Calculated properties

formula, space group, system, theory, remark, result
bare (110) surface of NiAl, -, "ordered monolayer of the thiol C12H10S (R-SH → RS* + ½ H2, R = biphenyl-4-yl)", BEEF-vdW on rev-vdW-DF2 geometries, this kind of calculation missed its lab check, packing density with the lowest energy per molecule (out of 3.46 and 4.33) 4.33 molecules/nm²
Σ9 (221)[1-10] symmetric tilt grain boundary in fcc Al, -, "tension normal to the boundary at 0 K, lateral lattice fixed, 80-site bicrystal, minimum width 5.6 Å, boundary spacing 14 Å, 450 eV cutoff", RPBE, "not checked against measurements; a rearranged structure's, as its atoms slid first; usually a few % past an instability", ideal tensile strength (the highest normal stress) 7.9 GPa
O vacancy in amorphous In–Si–O with a cation ratio In:Si of 14:1, -, "site-averaged, EF at the CBM, relative to ½O2", DD-PBE0, "a learned potential made the glass; not checked against measurements; some of its traps are shallow in r2SCAN, and may ionise in a larger cell", formation energy (charge 0) 3.41 eV
Al2Cu, I4/mcm, "C16 phase, pure shear stress on the (110) plane in the [001] direction", DFT (r2SCAN), -, distance between the Al-Al neighbours that the load stretches most (at 17.5% shear strain) 2.969 Å; distance between the Al-Al neighbours that the load stretches most (at 21% shear strain) 3.030 Å; distance between the Al-Al neighbours that the load stretches most (at 22.8% shear strain) 3.064 Å